tetragonal KCuMnS2 (space group P4_2/mmc); r²SCAN; calculated electronic band gap 2.03 eV
LuAlO3 (space group Pnma); DD-r²SCANH with spin-orbit coupling; calculated electronic band gap 9.12 eV